MoO$_{2}$(CH$_{3}$)F* → MoO$_{2}$F* + CH$_{3}$* on Mo(110) | rev-vdW-DF2 | d$_{TS}$(Mo-C), breaking bond: 3.04 Å | imaginary frequency of the transition state (magnitude, rigid slab): 204 cm-1 | net Bader charge of the adsorbate at the transition state: -2.16 e | ZPE difference between transition state and initial state: -0.03 eV
Mo(CO)$_{2}$_ads → Mo(CO)_ads + CO_ads on Mo$_{2}$N(001) (β phase, Mo/N surface termination) | rev-vdW-DF2 (remark: the saddle has no imaginary mode on a rigid slab) | d$_{TS}$(Mo-C), breaking bond: 3.00 Å | net Bader charge of the adsorbate at the transition state: -1.33 e | ZPE difference between transition state and initial state: 0.00 eV